3R-MoS2 (R3m) / r2SCAN+D4 / formation energy -1.0 eV per atom [lab value: MoS2 (P63/mmc): formation enthalpy = -276.1 kJ/mol (single crystal, 298 K)]